GeSb₂SeTe₃, sheet by SCAN (remark: doubtful) → CBM depth below vacuum 5.28 eV